First-principles data

| compound | case | theory | result |
|---|---|---|---|
| encounter complex in the gas-phase silyl-transfer reaction between MoBr4 and SiH4 yielding Mo(SiH3)Br3 and HBr | triplet | ωB97X-D3(BJ) | relative entropy at 298 K and 1 bar (vs. separated reactants) -121.6 J/(mol K); r(Mo–H) for the extra bond linking the two reactants 1.98 angstrom; Mayer bond order of the additional Mo–H bond between the two reactants 0.24; overall charge on the first reactant's atoms by Hirshfeld (stockholder) partitioning -0.05 e; Nα − Nβ on the first reactant fragment 1.97 |
| reactant complex of the gas-phase protolysis Ru(EtCp)2 + HCOOH → Ru(EtCp)(HCOO) + EtCpH | singlet; EtCpH: 1-ethylcyclopentadiene | ωB97X-D3(BJ) | relative entropy at 298 K and 1 bar (vs. separated reactants) -151.0 J/(mol K); overall charge on the first reactant's atoms by Hirshfeld (stockholder) partitioning 0.05 e |
| pre-reactive complex for gas-phase ligand exchange between InCl3 and Al(C2H5)3 to form In(C2H5)Cl2 and Al(C2H5)2Cl | singlet | ωB97X-D3(BJ) | relative entropy at 298 K and 1 bar (vs. separated reactants) -180.6 J/(mol K); r(In–C) for the extra bond linking the two reactants 2.69 angstrom; Mayer bond order of the additional In–C bond between the two reactants 0.24; overall charge on the first reactant's atoms by Hirshfeld (stockholder) partitioning 0.10 e |
| prereaction complex for gas-phase formation of Ir(CH3O)F5 and HF from IrF6 and CH3OH by protonolysis | quartet | ωB97X-D3(BJ) | relative entropy at 298 K and 1 bar (vs. separated reactants) -118.7 J/(mol K); overall charge on the first reactant's atoms by Hirshfeld (stockholder) partitioning -0.45 e; Nα − Nβ on the first reactant fragment 2.00 |
| the product complex of the gas-phase reaction Si(CH3)3(N(CH3)2) + Si(O)(OSiH3)3 → Si(CH3)3(N(CH2)(CH3)) + Si(OH)(OSiH3)3 | doublet; second reactant: a molecular model of a non-bridging oxygen, which is an Si-O radical; surface modeled: silica | ωB97X-D3(BJ) | relative entropy at 298 K and 1 bar (vs. separated reactants) -207.6 J/(mol K); overall charge on the first reactant's atoms by Hirshfeld (stockholder) partitioning 0.27 e; Nα − Nβ on the first reactant fragment 0.96 |
| product complex of the gas-phase ligand exchange Rh(acac)3 + BH3 → RhH(acac)2 + BH2OC(CH3)(CHC(CH3)(O)) | singlet; acac: acetylacetonate | ωB97X-D3(BJ) | relative entropy at 298 K and 1 bar (vs. separated reactants) -138.9 J/(mol K); overall charge on the first reactant's atoms by Hirshfeld (stockholder) partitioning 0.18 e |
| reactant complex of the gas-phase ligand exchange Ru(C2H5)Cp(CO)2 + Al(CH3)2Cl → RuCpCl(CO)2 + Al(C2H5)(CH3)2 | singlet | ωB97X-D3(BJ) | relative entropy at 298 K and 1 bar (vs. separated reactants) -180.5 J/(mol K); r(O–Al) for the extra bond linking the two reactants 2.12 angstrom; Mayer bond order of the additional O–Al bond between the two reactants 0.31; overall charge on the first reactant's atoms by Hirshfeld (stockholder) partitioning 0.22 e |
| prereaction complex for HfCl4(g) + C6H5OH(g) → Hf(OC6H5)Cl3(g) + HCl(g) | singlet; second reactant: a molecular model of a phenolic hydroxyl; surface modeled: an oxidised carbon mask, or a resist | ωB97X-D3(BJ) | relative entropy at 298 K and 1 bar (vs. separated reactants) -154.4 J/(mol K); overall charge on the first reactant's atoms by Hirshfeld (stockholder) partitioning -0.21 e |
| product complex of the vapor-phase ligand redistribution HfF4 + AlI3 → HfF3I + AlFI2 | singlet | ωB97X-D3(BJ) | relative entropy at 298 K and 1 bar (vs. separated reactants) -162.1 J/(mol K); r(F–Al) for the extra bond linking the two reactants 1.79 angstrom; Mayer bond order of the additional F–Al bond between the two reactants 0.65; overall charge on the first reactant's atoms by Hirshfeld (stockholder) partitioning -0.05 e |
| reactant complex of the gas-phase ligand exchange Co(acac)2 + BH3 → CoH(acac) + BH2OC(CH3)(CHC(CH3)(O)) | quartet; acac: acetylacetonate | ωB97X-D3(BJ) | relative entropy at 298 K and 1 bar (vs. separated reactants) -141.5 J/(mol K); overall charge on the first reactant's atoms by Hirshfeld (stockholder) partitioning 0.34 e; Nα − Nβ on the first reactant fragment 2.98 |
| encounter complex of AlH(CH3)2 and SiH2 preceding the gas-phase insertion that yields AlH(SiH2CH3)(CH3) | singlet | ωB97X-D3(BJ) | relative entropy at 298 K and 1 bar (vs. separated reactants) -159.1 J/(mol K); r(Al–H) for the extra bond linking the two reactants 1.80 angstrom; Mayer bond order of the additional Al–H bond between the two reactants 0.37; r(H–Si) for the extra bond linking the two reactants 1.62 angstrom; Mayer bond order of the additional H–Si bond between the two reactants 0.58; overall charge on the first reactant's atoms by Hirshfeld (stockholder) partitioning 0.09 e |
| an intermediate of the gas-phase ligand exchange HfI4 + AlH3 → HfHI3 + AlH2I | singlet, with both the old and the new bonds | ωB97X-D3(BJ) | relative entropy at 298 K and 1 bar (vs. separated reactants) -144.5 J/(mol K); r(Hf–Al) for the extra bond linking the two reactants 2.75 angstrom; Mayer bond order of the additional Hf–Al bond between the two reactants 0.43; r(Hf–H) for the extra bond linking the two reactants 2.07 angstrom; Mayer bond order of the additional Hf–H bond between the two reactants 0.36; overall charge on the first reactant's atoms by Hirshfeld (stockholder) partitioning -0.05 e |
| the reactant complex of the gas-phase abstraction Ti(N(CH3)2)4 + CH3 → Ti(CH3NCH2)(N(CH3)2)3 + CH4 | doublet | ωB97X-D3(BJ) | relative entropy at 298 K and 1 bar (vs. separated reactants) -104.1 J/(mol K); overall charge on the first reactant's atoms by Hirshfeld (stockholder) partitioning -0.01 e; Nα − Nβ on the first reactant fragment 0.04 |
| the reactant complex of the gas-phase oxidative addition PtCl2(CO) + SiH2Cl2 → PtH(SiHCl2)Cl2(CO) | singlet | ωB97X-D3(BJ) | relative entropy at 298 K and 1 bar (vs. separated reactants) -166.4 J/(mol K); r(Pt–Cl) for the extra bond linking the two reactants 2.39 angstrom; Mayer bond order of the additional Pt–Cl bond between the two reactants 0.42; r(Cl–Si) for the extra bond linking the two reactants 2.96 angstrom; Mayer bond order of the additional Cl–Si bond between the two reactants 0.17; overall charge on the first reactant's atoms by Hirshfeld (stockholder) partitioning -0.14 e |
| encounter complex of AlH(CH3)2 and SiCl2 preceding the gas-phase insertion that yields Al(SiHCl2)(CH3)2 | singlet | ωB97X-D3(BJ) | relative entropy at 298 K and 1 bar (vs. separated reactants) -180.6 J/(mol K); r(Al–Cl) for the extra bond linking the two reactants 2.21 angstrom; Mayer bond order of the additional Al–Cl bond between the two reactants 0.75; r(C–Si) for the extra bond linking the two reactants 2.01 angstrom; Mayer bond order of the additional C–Si bond between the two reactants 0.86; overall charge on the first reactant's atoms by Hirshfeld (stockholder) partitioning 0.09 e |
| product complex of the vapor-phase ligand redistribution Zn(CH3)2 + AlH3 → ZnH(CH3) + AlH2(CH3) | singlet | ωB97X-D3(BJ) | relative entropy at 298 K and 1 bar (vs. separated reactants) -122.8 J/(mol K); r(Zn–Al) for the extra bond linking the two reactants 2.53 angstrom; Mayer bond order of the additional Zn–Al bond between the two reactants 0.32; r(Zn–H) for the extra bond linking the two reactants 1.75 angstrom; Mayer bond order of the additional Zn–H bond between the two reactants 0.48; overall charge on the first reactant's atoms by Hirshfeld (stockholder) partitioning 0.06 e |